At the DFT-r2SCAN level, Ga substituting for Ru in amorphous Ru50Ti50 (mean of the per-site values) (remark: not checked against measurements; a learned potential made the glass) shows a site-substitution energy against elemental bulk Ga and Ru of -0.43 eV.
According to PBEsol ΔSCF on r2SCAN+rVV10 geometries, a C atom (in C11H24HfN3; bonded to H, 2 C and Hf; one of 5 alike) of reacted HfCp(NMe2)3 (turned into C11H24HfN3 (with H from the slab, on O)) on (2×1)-reconstructed Ge(100) surface with one Ge–OH and one Ge–H per dimer, all Ge–OH on the same side of the row (at a coverage of 0.78/nm²) (remark: not checked against measurements; other products may be lower) has a BE(C 1s) − BE(C 1s of C bonded to H, 2 C and Hf in gaseous HfCp(NMe2)3) of -0.74 eV.
At the PBE0-D3(BJ)//ωB97X-D3(BJ) level, the gas-phase dissociative ionization e⁻ + MnCp(CO)(PH3) → Mn(CO)(PH3)⁺ + Cp + 2 e⁻ (remark: not checked against measurements; a ground state's spin is unsure) shows a 0 K thermochemical threshold energy of 9.10 eV.
According to harmonic transition-state theory on rev-vdW-DF2, the elementary step HCHO* → HCO* + H* on I-covered Mo(110) with 6.2 preadsorbed I atoms per nm² (in-plane cell area 1.12 nm²) (remark: this method missed its lab check on clean surfaces' barriers; any barrier to entering the layer is left out) has a log10 of the unblocked reaction probability per gas-surface encounter at 300 °C (no blocking by the layer) of 0.0.
At the DFT-PBEsol level, the band of the Si-O stretch of OH bonded to Hf and Si (one mode per cell) at the reacting site before the step O-HfCl3* + H → O-HfCl2* + HCl (earlier: HfCl4 binds at O-H and loses Cl as HCl) on (101) surface of α-cristobalite SiO2 with 4.9 Q³ silanols/nm² (in-plane cell area of 1.6 nm²) (remark: not checked against measurements; less sure, as it couples to atoms that were held) shows an integrated IR absorption intensity per cell, polarised along the surface normal of 31 km/mol.
At the CCSD(T)//ωB97X-D3(BJ) level, the gas-phase dissociation Zr(OMe)4 → Zr(OMe)3 + OCH3 (remark: not checked against measurements) shows a BDE at 0 K of 4.93 eV.
According to r2SCAN+rVV10//rev-vdW-DF2, SiBr2N(CH3)2* → N(CH3)2* + SiBr2* on the Si-terminated HfSi(210) surface (b < c < a) (remark: the same calculation in rev-vdW-DF2 missed its lab check; a bond is so stretched that an adsorbate may be little more than its pieces; the barrier may be far too high, as the path may not begin at the reactant's lowest pose) has a forward activation barrier from the adsorbed reactant of 1.17 eV.
At the DFT-r2SCAN level, near-interfacial V_In defect containing 2 added H atoms, a-HfO2 on a-In2O3 (at a depth of 0.8 Å in amorphous In2O3 from interface 1) (remark: one site in one model; includes a wider rearrangement of the stack; not checked against measurements) shows an E_bind (>0 if bound) with respect to 2 separate H_i at 4.9 Å inside a-In2O3, E_F at the a-In2O3 valence-band maximum of -0.98 eV.
At the r2SCAN+rVV10 level, the reaction Al-O + H2 → Al-H + H-O of one molecule with one Al-O bond in non-crystalline Al2SiO5 (one site selected for a low-lying transition state and product, d(Al–O) = 1.7 Å, ∠Al–O–Al = 126°, attacked Al with 4 O neighbors, leaving O with 2 Al) (remark: a learned potential made the glass; the attacked bond doesn't fully break) shows a ZPE correction to the reaction energy (from the gas-phase molecule and pristine glass) of 0.22 eV.
At the r2SCAN on r2SCAN+rVV10 geometries level, a freestanding Hf0.5Zr0.5O2 membrane with (101) faces and 8 cation layers, derived from the tetragonal P42/nmc polymorph (indices based on a 3.6 × 3.6 × 5.2 Å unit cell, alternating Hf/Zr layers, 4 substitution(s) of 2 F for one O per 45 Å² on each side) (remark: not checked against measurements; it may have no barrier to the lower form; only metastable) shows a surface energy per unit area (mean of both faces, relative to the crystal and free HF and H2O at 0 K) of -1.1 J m⁻², an energy with respect to the bulk monoclinic (P21/c) phase and isolated HF and H2O molecules at 0 K of -83.2 meV per cation, a reaction energy relative to the bare film per O replaced by 2 F, consuming HF and releasing H2O (negative if favorable) of -1.688 eV and an absolute electrostatic potential energy difference between the vacuum regions on either side of the slab of 0.10 eV.
At the RPBE ΔSCF on r2SCAN+rVV10 geometries level, a surface Ta atom (bonded to 5 N, and to Pt of the adsorbate; 0.5 Å below the adsorbate-free surface's top heavy atom) beside intact adsorbed Pt(MeCp)Me3 on TaN(100) (cubic, clean, distorted) (at a coverage of 0.65/nm²) (remark: its lab check passed, but had no case like this; the thin slab distorts; the surface is metastable, as it has a lower form; partly dissociated, with a bond stretched by over 18%; the slab is probably too thin, so it may be 0.4 eV off; its calibration, in a metal, may not carry over) shows a BE(Ta 4f7/2) relative to the Fermi edge with single-line experimental calibration of 23.94 eV.
According to r2SCAN+rVV10, a near-interface N dangling bond with mixed back bonds (two Ga, one Al) for Si3N4 on polar-oriented Al0.25Ga0.75N (0.9 Å into the Al0.25Ga0.75N from interface 2, the N face, (000-1), of Al0.25Ga0.75N against Si3N4, total charge 0, reaction: N-H + H′2 → N-H′ + HH′) (remark: one path at one site in one model; not checked against measurements) has an initial-state energy relative to the isolated neutral passivated site and gas-phase H2 of 0.02 eV, a ΔE_TS relative to a lone neutral passivated DB and H2 gas of 2.10 eV and a ΔE of the final state (reference: passivated site alone at q = 0 and free H2) of 0.01 eV.
According to PBEsol on HSE06 geometries, a Mn-on-Si substitution in sinoite (Si2N2O) (charge 0, spin 3/2, about C1 symmetry, nucleus: Si with 1 O at 1.62 Å and 3 N at 1.71 to 1.73 Å, 3.03 Å from the atom with the most spin) has a site spin magnetisation (Voronoi-cell integration) of 0.013 electrons.
At the DD-RSH-CAM level, a N-on-O substitution in MgZnO2 (space group #26) (chemically ordered alloy, host site 2a with 2 Mg/2 Zn coordination, d_avg = 1.98 Å) (remark: a charge may not be stable; the host's gap may be too wide; this method missed its lab check) shows a transition level ε(4+/3+) measured from the VBM of 1.12 eV and a transition level ε(4+/3+) measured down from the CBM of 4.61 eV.
According to DFT-HSE06, interstitial Co in 2H-MoSe2 (space group #194) (remark: a lower state may be missing; a charge may not be stable; this method missed its lab check on levels) has a ZPL energy for hole capture by the 0 charge state of 1.10 eV, a relaxation energy for hole capture in charge state 0 of 0.11 eV, a mean phonon energy E_ph for capture of a hole by the 0 charge state of 25 meV, a lower limit of the Huang-Rhys parameter for hole capture at q = 0 of 4.3, a crossing-point barrier for nonradiative multiphonon hole capture by the center in charge state 0 of 2.24 eV and a PL band maximum ħω_max for radiative capture of a VBM hole in charge state 0 of 0.99 eV.
According to RPBE at r2SCAN's lattice, B on Al's site next to Ge on Al's site in wurtzite AlN (space group P63mc) (charge +1, Cs symmetry, local vibrational mode: the 2nd highest of 2, in a phonon gap) (remark: its lab check passed, but had no case like this) has a mode frequency (harmonic) of 610 cm⁻¹.
According to r2SCAN on r2SCAN+rVV10 geometries, a free-standing (111) slab of polar orthorhombic (Pca21) ZrO2 with 6 cation layers (bulk P ∥ c, 1×2 cell, 2 × [OH⁻(ads) on the +P face, H⁺(ads) on the −P face] + 2 La_Zr + 1 V_O per 92 Å² cell, central layers doped) (remark: not checked against measurements) has a ΔE_sol(La) (hex. La2O3 in, monoclinic ZrO2 out) of 0.588 eV per La.
According to r2SCAN+rVV10, rearranged OH-terminated amorphous Ta2O5 with 0.8 OH/nm² replaced by Br (surface area of 1.27 nm² per cell) (remark: one patch of a glass that a learned potential made; the starting surface has a lower form) has a mean Bader charge of added Br bonded to 1 Ta of -0.64 e and an average Br–Ta bond length of added Br bonded to 1 Ta of 2.622 angstrom.
At the HSE06-D3(BJ)//r2SCAN+rVV10 level, the etch step F(g) → F (on the site's own Sn), with the surface's Si-Si parted, and Si-F formed, and Sn-F parted (the first reaction of F• near the Sn-Si back bond of (*Si)SnF3; once the site has reacted with 2 F2; Sn in place of the reacting Si atom) on (2×1) Si(100) with F on every dimer atom, one each (surface area of 1.18 nm² per cell) (remark: not checked against measurements) shows a reaction energy from the separated reactants to the product of -3.39 eV.
At the DFT-HSE06 level, vanadium interstitial migration in zinc-blende SiC (path: the lowest for long-range travel, charge +2) (remark: a change of spin could lower the barrier; not checked against measurements) shows a barrier height for migration of 2.85 eV.
At the harmonic transition-state theory on rev-vdW-DF2 level, the reaction ScI* + H* → Sc* + HI* on Sc/Si-terminated ScSi(010) (axes c < a < b) (remark: this method missed its lab check on barriers; a lower minimum lies just before the saddle; the saddle is mainly another motion than the bond's breaking) shows a lg(k_f/s⁻¹) at 200 °C, site-normalised, unit coverages of -15.9, a lg(k_f/s⁻¹) at 300 °C, site-normalised, unit coverages of -10.7 and a lg(k_f/s⁻¹) at 400 °C, site-normalised, unit coverages of -7.1.
At the r2SCAN+rVV10 level, wurtzite GaN with 16.7% Mg and 16.7% Hf on the cation sublattice ((0001) thin film, in-plane biaxial strain -2%, one Ga32Mg8Hf8N48 quasirandom supercell, homogeneous ferroelectric switching along the path through the planar h-BN-like configuration) (remark: this method missed its lab check; real films switch at far lower fields) shows an ideal coercive field from the steepest point of the switching energy profile, forward of 35.9 MV/cm and an intrinsic coercive field from max. dE/dP along the path, backward switching of 36.2 MV/cm.
At the ωB97X-D3(BJ) level, the gas-phase reaction In(NH2)Cl2 + NH3 → In(NH2)2Cl + HCl shows an In-N bond length in the first product (bond formed by the reaction) of 2.00 angstrom, a Mayer bond order of the new In-N bond in the first product of 1.11, a net atomic charge of In in the first product by Hirshfeld partitioning of 0.69 e, a H–Cl internuclear separation for the new bond in the second-listed product of 1.28 angstrom and a Mayer bond index for the H-Cl bond formed in the second product of 0.99.
At the optB88-vdW//rev-vdW-DF2 level, the reaction chd* → cyclo[CH2CHCHCHCHCH]* + H* on Rh(111) precovered with 9.9 F per nm² (1.01 nm² cell, chd: 1,3-cyclohexadiene) (remark: the same calculation in rev-vdW-DF2 missed its lab check on clean surfaces' barriers; the clean surface's value is doubtful) shows a ΔE_a,app (covered − clean), with gas-phase reference states of -0.42 eV.